Relaxed structures from a DFT study of the etch step *AsH + HBr(g) → Br (on 1 Ga) + *AsH-H (HBr splitting its H-Br bond) on GaAs(110), with one OH on each top Ga and one H on each top As

They can include metastable forms and reference structures, such as a clean host or a free molecule. Learned potentials proposed many of the starting structures, and made any amorphous part.

A slab (As30BrGa30H25O12), relaxed in r2SCAN+rVV10 with the first 42 atoms held:
98
Lattice="11.9803 0 0 0 11.2952 0 0 0 25" pbc="T T F"
H 0.693 4.458 6.005
H 4.683 4.457 6.003
H 8.671 4.458 6
H 0.688 10.106 6.002
H 4.677 10.106 6
H 8.676 10.107 6.001
O 3.862 4.509 6.504
O 7.853 4.507 6.505
O 11.853 4.505 6.507
O 3.858 10.156 6.505
O 7.857 10.155 6.505
O 11.848 10.156 6.504
H 2.028 2.266 6.864
H 6.022 2.264 6.863
H 10.014 2.266 6.864
H 2.027 7.912 6.863
H 6.022 7.912 6.863
H 10.016 7.911 6.863
Ga 0.007 5.607 7.942
Ga 4 5.609 7.94
Ga 7.993 5.608 7.941
Ga 0.006 11.257 7.94
Ga 3.999 11.257 7.94
Ga 7.994 11.256 7.94
As 2.003 1.36 8.065
As 5.997 1.359 8.065
As 9.991 1.36 8.066
As 2.004 7.007 8.065
As 5.997 7.007 8.065
As 9.991 7.006 8.065
Ga 1.995 2.848 10.015
Ga 5.989 2.847 10.014
Ga 9.982 2.848 10.015
As 0 4.254 9.992
As 3.993 4.253 9.988
As 7.986 4.253 9.988
Ga 1.995 8.495 10.015
Ga 5.989 8.495 10.014
Ga 9.983 8.493 10.014
As -0.001 9.901 9.988
As 3.993 9.901 9.988
As 7.987 9.9 9.988
As 1.999 1.395 11.995
As 5.998 1.403 11.994
As 9.985 1.395 11.972
Ga 3.987 5.665 11.971
Ga 7.989 5.662 11.976
Ga 11.965 5.69 11.968
As 1.998 7.084 12.003
As 5.99 7.057 11.985
As 9.974 7.094 11.992
Ga 0.004 11.286 11.994
Ga 4.011 11.28 12.033
Ga 7.988 11.275 12.013
Ga 9.972 2.83 13.933
Ga 1.94 2.901 13.903
Ga 5.976 2.854 13.948
As 3.966 4.225 13.93
As 7.987 4.238 13.944
As 11.927 4.294 13.946
Ga 6.035 8.415 14.013
Ga 2.001 8.467 14.026
Ga 9.984 8.545 13.964
As 0.034 9.91 14.015
As 7.973 9.911 14.044
As 4.028 9.843 14.064
As 9.879 1.359 15.849
As 5.973 6.812 15.915
As 1.972 6.926 15.935
As 9.948 7.059 15.888
Ga 11.875 0.002 16.032
As 6.047 1.504 15.978
Ga 3.939 5.475 16.006
Ga 8.05 5.542 16.006
Ga 11.894 5.62 16.02
As 1.625 1.764 16.051
Ga 4.641 10.832 16.221
Ga 7.913 11.064 16.263
H 2.941 1.565 16.741
O 6.235 9.934 16.731
H 1.027 2.849 16.917
H 10.008 2.292 17.025
H 5.785 2.434 17.134
H 9.911 7.936 17.109
H 5.938 7.6 17.189
H 2.003 7.808 17.155
O 3.948 4.288 17.382
O 8.45 4.501 17.442
O 11.882 4.551 17.49
O 11.657 10.249 17.498
H 6.319 9.683 17.659
O 8.635 10.219 17.695
H 10.98 4.436 17.817
H 9.582 10.364 17.83
H 7.686 4.213 17.95
H 3.27 4.473 18.039
H 0.491 10.125 17.996
Br 3.274 10.304 18.057

A slab (As30BrGa30H25O12), relaxed in r2SCAN+rVV10 with the first 42 atoms held:
98
Lattice="11.9803 0 0 0 11.2952 0 0 0 25" pbc="T T F"
H 0.693 4.458 6.005
H 4.683 4.457 6.003
H 8.671 4.458 6
H 0.688 10.106 6.002
H 4.677 10.106 6
H 8.676 10.107 6.001
O 3.862 4.509 6.504
O 7.853 4.507 6.505
O 11.853 4.505 6.507
O 3.858 10.156 6.505
O 7.857 10.155 6.505
O 11.848 10.156 6.504
H 2.028 2.266 6.864
H 6.022 2.264 6.863
H 10.014 2.266 6.864
H 2.027 7.912 6.863
H 6.022 7.912 6.863
H 10.016 7.911 6.863
Ga 0.007 5.607 7.942
Ga 4 5.609 7.94
Ga 7.993 5.608 7.941
Ga 0.006 11.257 7.94
Ga 3.999 11.257 7.94
Ga 7.994 11.256 7.94
As 2.003 1.36 8.065
As 5.997 1.359 8.065
As 9.991 1.36 8.066
As 2.004 7.007 8.065
As 5.997 7.007 8.065
As 9.991 7.006 8.065
Ga 1.995 2.848 10.015
Ga 5.989 2.847 10.014
Ga 9.982 2.848 10.015
As 0 4.254 9.992
As 3.993 4.253 9.988
As 7.986 4.253 9.988
Ga 1.995 8.495 10.015
Ga 5.989 8.495 10.014
Ga 9.983 8.493 10.014
As -0.001 9.901 9.988
As 3.993 9.901 9.988
As 7.987 9.9 9.988
Ga 4.02 0.057 11.944
Ga 11.956 0.065 11.936
As 1.999 1.429 11.991
As 6.02 1.433 11.987
As 9.952 1.437 11.985
Ga 7.983 5.637 11.992
Ga 11.965 5.613 12.047
As 1.998 7.026 12.024
As 5.983 7.041 11.978
As 9.986 7.042 11.979
Ga 7.984 11.271 12.004
Ga 4.011 5.602 12.053
Ga 1.984 8.773 13.709
As 4.055 9.966 13.939
As 11.902 9.976 13.927
Ga 2.003 2.817 14.004
Ga 6.007 2.84 13.986
Ga 9.977 2.884 13.956
As 7.978 4.284 14.006
Ga 5.962 8.435 13.967
Ga 9.998 8.442 13.964
As 7.979 9.823 13.983
As 0.013 4.239 14.083
As 4 4.222 14.093
As 9.928 1.356 15.845
As 2 1.269 15.942
As 6.053 1.321 15.899
As 5.836 6.998 15.949
As 10.104 7.003 15.929
Ga 7.985 5.735 16.008
Ga 8.006 11.18 16.011
Ga 4.064 11.258 16.035
Ga 11.906 11.276 16.022
Ga 4.12 5.137 16.441
Ga 11.888 5.265 16.378
H 3.291 7.749 16.36
Br 1.943 8.292 16.362
H 5.974 2.232 17.095
H 9.897 2.243 17.056
H 5.97 7.973 17.091
H 9.972 7.955 17.088
H 2.002 2.171 17.154
O 10.717 4.268 17.43
O 11.792 10.123 17.419
O 5.15 4.084 17.49
O 7.876 4.702 17.491
O 8.311 10.123 17.456
O 4.374 10.166 17.455
H 6.093 4.319 17.583
As 1.985 4.901 17.63
H 8.779 4.43 17.729
H 10.885 10.09 17.75
H 7.54 10.028 18.025
H 3.655 10.155 18.094
H 11.209 3.886 18.165
H 2.02 6.191 18.422

A slab (As30BrGa30H25O12), relaxed in r2SCAN+rVV10 with the first 42 atoms held:
98
Lattice="11.9803 0 0 0 11.2952 0 0 0 25" pbc="T T F"
H 0.693 4.458 6.005
H 4.683 4.457 6.003
H 8.671 4.458 6
H 0.688 10.106 6.002
H 4.677 10.106 6
H 8.676 10.107 6.001
O 3.862 4.509 6.504
O 7.853 4.507 6.505
O 11.853 4.505 6.507
O 3.858 10.156 6.505
O 7.857 10.155 6.505
O 11.848 10.156 6.504
H 2.028 2.266 6.864
H 6.022 2.264 6.863
H 10.014 2.266 6.864
H 2.027 7.912 6.863
H 6.022 7.912 6.863
H 10.016 7.911 6.863
Ga 0.007 5.607 7.942
Ga 4 5.609 7.94
Ga 7.993 5.608 7.941
Ga 0.006 11.257 7.94
Ga 3.999 11.257 7.94
Ga 7.994 11.256 7.94
As 2.003 1.36 8.065
As 5.997 1.359 8.065
As 9.991 1.36 8.066
As 2.004 7.007 8.065
As 5.997 7.007 8.065
As 9.991 7.006 8.065
Ga 1.995 2.848 10.015
Ga 5.989 2.847 10.014
Ga 9.982 2.848 10.015
As 0 4.254 9.992
As 3.993 4.253 9.988
As 7.986 4.253 9.988
Ga 1.995 8.495 10.015
Ga 5.989 8.495 10.014
Ga 9.983 8.493 10.014
As -0.001 9.901 9.988
As 3.993 9.901 9.988
As 7.987 9.9 9.988
Ga 4.018 0.062 11.942
Ga 11.953 0.067 11.934
As 1.997 1.431 11.99
As 6.021 1.436 11.988
As 9.953 1.443 11.994
Ga 4.011 5.606 12.046
Ga 7.987 5.634 11.998
Ga 11.964 5.605 12.049
As 1.996 7.02 12.016
As 5.985 7.04 11.979
As 9.989 7.039 11.979
Ga 7.989 11.275 12.002
Ga 1.988 8.762 13.7
As 4.05 9.969 13.933
As 11.91 9.969 13.915
Ga 1.998 2.821 13.999
Ga 5.995 2.844 13.988
Ga 9.999 2.862 13.992
As 7.987 4.265 14.015
Ga 5.962 8.449 13.958
Ga 10.003 8.442 13.962
As 7.986 9.825 13.978
As 0.015 4.248 14.093
As 3.994 4.229 14.083
As 1.995 1.275 15.935
As 6.043 1.312 15.886
As 9.933 1.322 15.884
Ga 7.98 5.78 15.944
As 5.814 7.012 15.936
As 10.12 7.01 15.939
Ga 7.99 11.165 16.015
Ga 4.049 11.254 16.034
Ga 11.919 11.257 16.009
H 3.281 7.676 16.306
Br 1.944 8.251 16.332
Ga 4.08 5.129 16.435
Ga 11.878 5.195 16.439
H 5.983 2.185 17.107
H 9.997 2.191 17.109
H 5.971 7.993 17.072
H 9.932 7.984 17.075
H 1.983 2.164 17.156
O 10.809 4.122 17.446
H 6.12 4.289 17.407
H 9.854 4.298 17.399
O 7.968 4.636 17.402
O 11.866 10.084 17.395
O 5.165 4.109 17.466
O 8.148 10.073 17.457
O 4.36 10.17 17.462
As 1.988 4.87 17.678
H 10.999 10.089 17.818
H 7.352 10.083 18
H 3.63 10.155 18.089
H 7.982 5.1 18.247
H 2.022 6.188 18.424

A slab (As30BrGa30H25O12), relaxed in r2SCAN+rVV10 with the first 42 atoms held:
98
Lattice="11.9803 0 0 0 11.2952 0 0 0 25" pbc="T T F"
H 0.693 4.458 6.005
H 4.683 4.457 6.003
H 8.671 4.458 6
H 0.688 10.106 6.002
H 4.677 10.106 6
H 8.676 10.107 6.001
O 3.862 4.509 6.504
O 7.853 4.507 6.505
O 11.853 4.505 6.507
O 3.858 10.156 6.505
O 7.857 10.155 6.505
O 11.848 10.156 6.504
H 2.028 2.266 6.864
H 6.022 2.264 6.863
H 10.014 2.266 6.864
H 2.027 7.912 6.863
H 6.022 7.912 6.863
H 10.016 7.911 6.863
Ga 0.007 5.607 7.942
Ga 4 5.609 7.94
Ga 7.993 5.608 7.941
Ga 0.006 11.257 7.94
Ga 3.999 11.257 7.94
Ga 7.994 11.256 7.94
As 2.003 1.36 8.065
As 5.997 1.359 8.065
As 9.991 1.36 8.066
As 2.004 7.007 8.065
As 5.997 7.007 8.065
As 9.991 7.006 8.065
Ga 1.995 2.848 10.015
Ga 5.989 2.847 10.014
Ga 9.982 2.848 10.015
As 0 4.254 9.992
As 3.993 4.253 9.988
As 7.986 4.253 9.988
Ga 1.995 8.495 10.015
Ga 5.989 8.495 10.014
Ga 9.983 8.493 10.014
As -0.001 9.901 9.988
As 3.993 9.901 9.988
As 7.987 9.9 9.988
Ga 0.004 0.006 11.983
Ga 7.979 0.013 11.989
As 2.021 1.387 11.983
As 5.968 1.398 11.986
As 9.984 1.414 11.994
Ga 0.005 5.653 12.002
Ga 3.994 5.681 11.958
Ga 7.98 5.664 11.982
As 1.995 7.08 12.004
As 5.987 7.081 11.997
As 9.983 7.065 11.991
Ga 3.997 11.209 12.067
Ga 2.035 2.874 13.901
Ga 5.982 2.88 13.913
Ga 9.975 2.84 13.973
As 0.003 4.243 14.012
As 4.004 4.285 13.956
As 7.992 4.264 13.982
Ga 2.115 8.548 13.967
Ga 5.866 8.539 13.966
Ga 9.957 8.51 13.956
As 0.02 9.855 13.952
As 7.936 9.875 13.969
As 3.993 10.062 14.21
Ga 0.034 0.127 15.78
As 9.902 1.305 15.914
As 2.024 7.004 15.905
As 5.988 7.003 15.91
As 9.987 7.028 15.894
As 6.152 1.597 16.023
Ga 0.011 5.634 16.044
Ga 4.011 5.58 16.032
Ga 7.997 5.623 16.031
Ga 7.903 11.16 16.025
As 1.908 1.645 16.054
H 4.829 1.131 16.548
H 3.925 10.032 16.71
H 1.118 2.646 16.866
H 10.009 2.199 17.122
H 6.549 2.609 17.064
H 2.058 7.881 17.129
H 5.981 7.884 17.132
H 9.952 7.93 17.102
O 3.915 4.349 17.362
O 7.935 9.997 17.411
O 0.619 10.428 17.367
O 7.991 4.501 17.461
O 11.758 4.592 17.518
O 3.692 10.115 17.648
Ga 2.341 11.269 17.835
H 8.838 4.514 17.922
H 4.504 4.538 18.099
H 0.555 4.557 18.085
H 0.01 10.329 18.108
H 7.38 10.266 18.15
Br 2.03 0.796 19.947

A slab (As30BrGa30H25O12), relaxed in r2SCAN+rVV10 with the first 42 atoms held:
98
Lattice="11.9803 0 0 0 11.2952 0 0 0 25" pbc="T T F"
H 0.693 4.458 6.005
H 4.683 4.457 6.003
H 8.671 4.458 6
H 0.688 10.106 6.002
H 4.677 10.106 6
H 8.676 10.107 6.001
O 3.862 4.509 6.504
O 7.853 4.507 6.505
O 11.853 4.505 6.507
O 3.858 10.156 6.505
O 7.857 10.155 6.505
O 11.848 10.156 6.504
H 2.028 2.266 6.864
H 6.022 2.264 6.863
H 10.014 2.266 6.864
H 2.027 7.912 6.863
H 6.022 7.912 6.863
H 10.016 7.911 6.863
Ga 0.007 5.607 7.942
Ga 4 5.609 7.94
Ga 7.993 5.608 7.941
Ga 0.006 11.257 7.94
Ga 3.999 11.257 7.94
Ga 7.994 11.256 7.94
As 2.003 1.36 8.065
As 5.997 1.359 8.065
As 9.991 1.36 8.066
As 2.004 7.007 8.065
As 5.997 7.007 8.065
As 9.991 7.006 8.065
Ga 1.995 2.848 10.015
Ga 5.989 2.847 10.014
Ga 9.982 2.848 10.015
As 0 4.254 9.992
As 3.993 4.253 9.988
As 7.986 4.253 9.988
Ga 1.995 8.495 10.015
Ga 5.989 8.495 10.014
Ga 9.983 8.493 10.014
As -0.001 9.901 9.988
As 3.993 9.901 9.988
As 7.987 9.9 9.988
Ga 0.003 0.009 11.983
Ga 7.975 0.013 11.99
As 2.028 1.378 11.976
As 5.96 1.39 11.979
As 9.982 1.412 11.993
Ga 0.011 5.654 12.002
Ga 3.996 5.683 11.957
Ga 7.974 5.669 11.981
As 2 7.087 12.009
As 5.983 7.092 12.006
As 9.985 7.061 11.991
Ga 3.998 11.182 12.079
Ga 2.044 2.867 13.888
Ga 5.981 2.871 13.904
Ga 9.974 2.846 13.965
As 0.01 4.233 14.008
As 4.009 4.284 13.958
As 7.988 4.261 13.977
Ga 9.955 8.503 13.958
Ga 2.137 8.572 13.967
Ga 5.839 8.561 13.975
As 0.019 9.85 13.955
As 7.933 9.866 13.969
As 3.988 10.106 14.253
Ga 0.049 0.133 15.772
As 9.921 1.318 15.909
As 2.019 7.002 15.885
As 5.98 7.009 15.906
As 9.985 7.009 15.893
As 1.939 1.628 16.047
As 6.163 1.573 16.005
Ga 0.017 5.62 16.038
Ga 4.005 5.584 16.034
Ga 7.979 5.618 16.023
Ga 7.94 11.155 16.012
H 4.838 1.084 16.507
H 1.19 2.646 16.877
H 10.025 2.204 17.122
H 6.527 2.585 17.059
H 2.093 7.849 17.13
H 5.996 7.88 17.133
H 9.948 7.91 17.102
O 3.848 4.409 17.408
O 7.917 9.985 17.397
O 0.603 10.53 17.421
O 7.948 4.511 17.467
O 11.797 4.597 17.528
H 0.461 9.585 17.549
O 3.477 9.872 17.644
Ga 2.358 11.265 17.83
H 8.793 4.509 17.93
H 4.572 4.461 18.039
H 0.62 4.545 18.057
H 4.153 9.878 18.33
H 8.01 10.411 18.255
Br 2.38 0.992 19.888
